{"compound": "calcium chromium oxide CaCrO4", "space_group": "I4_1/a, tetragonal", "method": "HSE06", "calculated min. direct gap [eV]": 3.65}
{"compound": "WTe2O7", "space_group": "Pmn2_1, orthorhombic", "method": "HSE06", "calculated electronic band gap [eV]": 4.3}